DFT results

Formula & System & Method & Remark & Result \\
\hline
Lu/Ta co-substituted anatase TiO$_2$ with 1 Lu and 1 Ta on the Ti sublattice per 16 f.u. & lowest-energy arrangement found, stress-free, space group Pm, axes of the ideal anatase cell with a ≤ b, single domain at 0 K, clamped strain & r²SCAN+rVV10 with PBEsol's Born charges and ε∞ & this method missed its lab check; the cell is polar, so this may be a frozen ferroelectric's response & average static permittivity ⟨ε$_s$⟩ 55.9; total (electronic + ionic) dielectric constant along a 64.2; b-axis static k value 78.4; static ε$_r$ along c 25.2 \\
HfO$_2$:(Mg,Mo) in the polar Pca2₁ phase, on 6.25% and 6.25% of cation sites respectively & fully relaxed Hf$_{28}$Mg$_2$Mo$_2$O$_{64}$ supercell, one special quasi-random structure & HSE06 hybrid DFT & - & one third of the trace of the static dielectric tensor at fixed strain 23.4; static dielectric tensor component ε$_{11}$ at fixed strain, with 1 along the long axis a 19.2; ε$_b$ at fixed strain (static) 25.4; low-frequency dielectric constant along [001], the polar axis, at constant strain 25.6 \\
tetragonal (P42/nmc) ZrO2 with Sc on 3.12% of the cation sites and H on 1.56% of the anion sites & stress-free, one quasi-random Zr31ScO63H cell & GGA-PBEsol & the same calculation in r2SCAN+rVV10 missed its lab check & one third of the trace of the static dielectric tensor at fixed strain 50.0; smallest eigenvalue of the static ε$_r$ tensor at zero strain change 19.9; intermediate principal clamped static permittivity ε^S 63.4; highest principal static relative permittivity at constant strain 66.7 \\
t-Hf$_{0.25}$Zr$_{0.75}$O$_2$:Ca (P42/nmc) with 6.25% Ca on the cation sublattice and 3.12% charge-compensating V_O on the O sublattice & fully relaxed Zr$_{23}$Hf$_7$Ca$_2$O$_{62}$ supercell, one special quasi-random structure & r²SCAN+rVV10 & this method missed its lab check; the tetragonal cell is distorted, and is tetragonal only on average & one third of the trace of the static dielectric tensor at fixed strain 34.0; smallest eigenvalue of the static ε$_r$ tensor at zero strain change 26.4; intermediate principal clamped static permittivity ε^S 30.1; highest principal static relative permittivity at constant strain 45.5 \\
monoclinic (P21/c) Hf0.5Zr0.5O2 with Ge on 3.12% of the cation sites and Ce on 3.12% of the cation sites & stress-free, one quasi-random Hf15Zr15GeCeO64 cell & DFT-LDA & - & one third of the trace of the static dielectric tensor at fixed strain 18.9; smallest eigenvalue of the static ε$_r$ tensor at zero strain change 15.7; intermediate principal clamped static permittivity ε^S 19.4; highest principal static relative permittivity at constant strain 21.7 \\
tetragonal (P42/nmc) Hf0.5Zr0.5O2 with Ca on 6.25% of the cation sites and Ta on 12.5% of the cation sites & stress-free, one quasi-random Hf13Zr13Ta4Ca2O64 cell & r²SCAN+rVV10 & this method missed its lab check; the tetragonal cell is distorted, and is tetragonal only on average; linear only in small fields & one third of the trace of the static dielectric tensor at fixed strain 38.2; smallest eigenvalue of the static ε$_r$ tensor at zero strain change 18.2; intermediate principal clamped static permittivity ε^S 47.4; highest principal static relative permittivity at constant strain 49.1 \\
Sr-Nb co-doped m-ZrO$_2$ (P21/c), 3.12 cat% Sr and 6.25 cat% Nb & fully relaxed Zr$_{29}$Nb$_2$SrO$_{64}$ supercell, one special quasi-random structure & r2SCAN meta-GGA & - & one third of the trace of the static dielectric tensor at fixed strain 21.4; smallest eigenvalue of the static ε$_r$ tensor at zero strain change 17.1; intermediate principal clamped static permittivity ε^S 22.7; highest principal static relative permittivity at constant strain 24.5 \\
tetragonal polymorph of Hf$_{0.5}$Zr$_{0.5}$O$_2$ (P42/nmc) with 6.25% of its cation sites taken by Y and 6.25% by P & fully relaxed Hf$_{14}$Zr$_{14}$Y$_2$P$_2$O$_{64}$ supercell, one special quasi-random structure & HSE06 hybrid DFT & the same calculation in r2SCAN+rVV10 missed its lab check; the tetragonal cell is distorted, and is tetragonal only on average; linear only in small fields & one third of the trace of the static dielectric tensor at fixed strain 32.9; smallest eigenvalue of the static ε$_r$ tensor at zero strain change 22.9; intermediate principal clamped static permittivity ε^S 34.2; highest principal static relative permittivity at constant strain 41.6 \\
t-phase (P42/nmc) ZrO$_2$ with La and Sc dopants on 6.25% and 6.25% of the cation sites and compensating vacancies on 3.12% of the O sublattice & fully relaxed Zr$_{28}$La$_2$Sc$_2$O$_{62}$ supercell, one special quasi-random structure & r²SCAN+rVV10 & this method missed its lab check; the tetragonal cell is distorted, and is tetragonal only on average; the cell is held, and may deform if free; functionals disagree widely & one third of the trace of the static dielectric tensor at fixed strain 65.8; smallest eigenvalue of the static ε$_r$ tensor at zero strain change 26.6; intermediate principal clamped static permittivity ε^S 65.2; highest principal static relative permittivity at constant strain 105.7 \\
perovskite SrTiO3 with 2 Ba for Sr and 2 Zr for Ti in 8 formula units & one quasi-random cell, stress-free, space group Cc, pseudocubic axes a ≤ b ≤ c, single domain at 0 K and fixed strain & r²SCAN+rVV10 with PBEsol's Born charges and ε∞ & this method missed its lab check; the cell is polar, so this may be a frozen ferroelectric's response; omits the quantum motion that keeps real SrTiO3 non-polar & average static permittivity ⟨ε$_s$⟩ 67.6; total (electronic + ionic) dielectric constant along a 79.8; b-axis static k value 79.8; static ε$_r$ along c 43.2 \\
perovskite SrHfO$_3$ with 2 substitutional Bi_Sr and 1 V_Sr in 8 formula units & most stable configuration found, fully relaxed, Pm symmetry, pseudocubic a ≤ b ≤ c, clamped single-domain values at 0 K & DFT-LDA & the same calculation in r2SCAN+rVV10 missed its lab check; the cell is polar, so this may be a frozen ferroelectric's response & average static permittivity ⟨ε$_s$⟩ 34.8; total (electronic + ionic) dielectric constant along a 40.9; b-axis static k value 28.9; static ε$_r$ along c 34.6 \\
polar orthorhombic ZrO$_2$ (space group 29) with cation-site Ho at 12.5% and compensating O vacancies on 3.12% of the O sublattice & fully relaxed Zr$_{28}$Ho$_4$O$_{62}$ supercell, one special quasi-random structure & DFT-LDA & a more distorted form of the stress-free polar phase is lower & one third of the trace of the static dielectric tensor at fixed strain 27.0; static dielectric tensor component ε$_{11}$ at fixed strain, with 1 along the long axis a 20.5; ε$_b$ at fixed strain (static) 25.5; low-frequency dielectric constant along [001], the polar axis, at constant strain 34.9 \\
rock-salt SrO with 2 Ba for Sr in 16 formula units & one quasi-random cell, stress-free, space group Fmmm, pseudocubic axes a ≤ b ≤ c, single domain at 0 K and fixed strain & r²SCAN+rVV10 with PBEsol's Born charges and ε∞ & this method missed its lab check & average static permittivity ⟨ε$_s$⟩ 20.2; total (electronic + ionic) dielectric constant along a 20.1; b-axis static k value 20.1; static ε$_r$ along c 20.3 \\
monoclinic P21/c Hf$_{0.25}$Zr$_{0.75}$O$_2$ with 12.5% cation-site Sc doping and 3.12% of O sites vacant for charge compensation & fully relaxed Zr$_{21}$Hf$_7$Sc$_4$O$_{62}$ supercell, one special quasi-random structure & r2SCAN meta-GGA & - & one third of the trace of the static dielectric tensor at fixed strain 18.8; smallest eigenvalue of the static ε$_r$ tensor at zero strain change 16.1; intermediate principal clamped static permittivity ε^S 19.7; highest principal static relative permittivity at constant strain 20.5 \\
cation–anion co-doped tetragonal Hf$_{0.5}$Zr$_{0.5}$O$_2$ (P42/nmc) with Y on 6.25% of cation sites and Cl on 3.12% of anion sites & fully relaxed Hf$_{15}$Zr$_{15}$Y$_2$O$_{62}$Cl$_2$ supercell, one special quasi-random structure & DFT-LDA & the same calculation in r2SCAN+rVV10 missed its lab check; the tetragonal cell is distorted, and is tetragonal only on average & one third of the trace of the static dielectric tensor at fixed strain 48.3; smallest eigenvalue of the static ε$_r$ tensor at zero strain change 21.3; intermediate principal clamped static permittivity ε^S 55.8; highest principal static relative permittivity at constant strain 67.9 \\
tetragonal P42/nmc HfO$_2$ with Sn substituting 6.25% of the cations & epitaxially strained to the (001) plane of the polar phase at 0% biaxial strain, in its own lowest-energy orientation, single Hf$_{30}$Sn$_2$O$_{64}$ SQS & DFT-LDA & the same calculation in r2SCAN+rVV10 missed its lab check; the tetragonal cell is distorted, and is tetragonal only on average & one third of the trace of the static dielectric tensor at fixed strain 46.4; out-of-plane static permittivity at fixed strain, fourfold axis in plane 77.3; smallest eigenvalue of the static ε$_r$ tensor at zero strain change 17.9; intermediate principal clamped static permittivity ε^S 43.8; highest principal static relative permittivity at constant strain 77.4 \\
Y-Mo co-doped m-Hf$_{0.5}$Zr$_{0.5}$O$_2$ (P21/c), 12.5 cat% Y and 6.25 cat% Mo & fully relaxed Hf$_{13}$Zr$_{13}$Y$_4$Mo$_2$O$_{64}$ supercell, one special quasi-random structure & DFT-LDA & - & one third of the trace of the static dielectric tensor at fixed strain 19.9; smallest eigenvalue of the static ε$_r$ tensor at zero strain change 15.9; intermediate principal clamped static permittivity ε^S 20.9; highest principal static relative permittivity at constant strain 22.9 \\
polar orthorhombic Hf$_{0.5}$Zr$_{0.5}$O$_2$ (space group 29) with cation-site Pr at 12.5% and compensating O vacancies on 3.12% of the O sublattice & fully relaxed Hf$_{14}$Zr$_{14}$Pr$_4$O$_{62}$ supercell, one special quasi-random structure & r²SCAN+rVV10 & - & one third of the trace of the static dielectric tensor at fixed strain 24.6; static dielectric tensor component ε$_{11}$ at fixed strain, with 1 along the long axis a 21.4; ε$_b$ at fixed strain (static) 25.0; low-frequency dielectric constant along [001], the polar axis, at constant strain 27.5 \\
Ge-Ce co-doped m-ZrO$_2$ (P21/c), 3.12 cat% Ge and 3.12 cat% Ce & fully relaxed Zr$_{30}$GeCeO$_{64}$ supercell, one special quasi-random structure & HSE06 hybrid DFT & - & one third of the trace of the static dielectric tensor at fixed strain 19.6; smallest eigenvalue of the static ε$_r$ tensor at zero strain change 16.9; intermediate principal clamped static permittivity ε^S 20.1; highest principal static relative permittivity at constant strain 21.9 \\
B/Ta co-substituted anatase TiO$_2$ with 1 B and 1 Ta on the Ti sublattice per 16 f.u. & minimum-energy configuration among those examined, no residual stress, sp. gr. P1, anatase parent-cell axes (a ≤ b), monodomain at constant strain and 0 K & DFT-LDA & the same calculation in r2SCAN+rVV10 missed its lab check; the cell is polar, so this may be a frozen ferroelectric's response & average static permittivity ⟨ε$_s$⟩ 39.7; total (electronic + ionic) dielectric constant along a 47.2; b-axis static k value 47.4; static ε$_r$ along c 24.5 \\
Sr-doped m-ZrO$_2$ (space group P21/c), 3.12 cat.% Sr, with 1.56% compensating and 1.56% uncompensated vacancies on the O sites & fully relaxed Zr$_{31}$SrO$_{62}$ supercell, one special quasi-random structure & HSE06 hybrid DFT & not checked against measurements & one third of the trace of the static dielectric tensor at fixed strain 19.5; mean electronic dielectric constant 4.64; smallest eigenvalue of the static ε$_r$ tensor at zero strain change 16.5; intermediate principal clamped static permittivity ε^S 20.3; highest principal static relative permittivity at constant strain 21.7 \\
tetragonal (P42/nmc) ZrO2 with Mg on 3.12% of the cation sites, compensating vacancies on 1.56% of the O sites and uncompensated vacancies on 3.12% of the O sites & stress-free, one quasi-random Zr31MgO61 cell & DFT-LDA & the same calculation in r2SCAN+rVV10 missed its lab check & one third of the trace of the static dielectric tensor at fixed strain 41.0; smallest eigenvalue of the static ε$_r$ tensor at zero strain change 21.7; intermediate principal clamped static permittivity ε^S 47.7; highest principal static relative permittivity at constant strain 53.5 \\
monoclinic (P21/c) Hf0.5Zr0.5O2 with Y on 6.25% of the cation sites and H on 3.12% of the anion sites & stress-free, one quasi-random Hf15Zr15Y2O62H2 cell & DFT-LDA & - & one third of the trace of the static dielectric tensor at fixed strain 17.9; smallest eigenvalue of the static ε$_r$ tensor at zero strain change 14.9; intermediate principal clamped static permittivity ε^S 18.7; highest principal static relative permittivity at constant strain 20.1 \\
Ba-Ta co-doped m-Hf$_{0.5}$Zr$_{0.5}$O$_2$ (P21/c), 3.12 cat% Ba and 6.25 cat% Ta & fully relaxed Zr$_{15}$Hf$_{14}$Ta$_2$BaO$_{64}$ supercell, one special quasi-random structure & GGA-PBEsol & - & one third of the trace of the static dielectric tensor at fixed strain 20.7; smallest eigenvalue of the static ε$_r$ tensor at zero strain change 16.6; intermediate principal clamped static permittivity ε^S 21.8; highest principal static relative permittivity at constant strain 23.8 \\